DFT results

[r2SCAN+rVV10] ScInBr6 in R3: highest Γ-point phonon frequency without LO–TO splitting = 264 cm⁻¹, position of the strongest Raman peak between 120 and 400 cm⁻¹ = 166 cm⁻¹, Raman scattering efficiency of the strongest peak in the 120–400 cm⁻¹ range = 639.4 10⁻⁹ per cm and steradian, combined scattering efficiency of all Raman peaks from 120 to 400 cm⁻¹ (longitudinal optical phonons omitted) = 853.3 10⁻⁹ per cm and steradian, Raman area ratio A_peak/A_total (strongest peak within 120–400 cm⁻¹ over full spectrum) = 55 %
[HSE06] Li3As in P63/mmc: calculated E_gap = 1.2 eV
[r2SCAN] NaBi3O4Br2 in Amm2: ε(0) = 23
[r2SCAN] NaGeAsS in P3m1: elastic shear modulus = 16 GPa, Young modulus = 40 GPa
[derived from a calculation of effective masses (r2SCAN on HSE06's structure, without spin-orbit coupling)] rutile TiO2: conduction-band complexity factor = 3.6
[r2SCAN] TlNb3S6 in P-62m: photon-energy span of the optically clear window above the lowest-lying plasmon mode = 1.13 eV, spectral width of the hyperbolic region = 0.60 eV, metric chroma (C*) = 8, CIELAB lightness = 62, colour coordinate a* = -4, b* value = -7
[r2SCAN] Be2Al2S5 in C2 (remark: without LO-TO splitting): maximum zone-center phonon frequency (no LO-TO splitting) = 589 cm⁻¹
[r2SCAN] Ba3BeO3Te in P63/mmc: calculated E_gap = 3.4 eV
[r2SCAN] MgZn5O6 in Cm: ε∞ (r2SCAN) = 4.05
[r2SCAN, of the electrons alone] SrMg2As2 in P-3m1: optical refractive index = 2.728, double refraction = 0.026
[r2SCAN+rVV10] CdBi2Se in R-3m: cell volume per atom = 32 A^3/atom
[r2SCAN] AcTe in P63/mmc: formation energy per atom = -1.7 eV/atom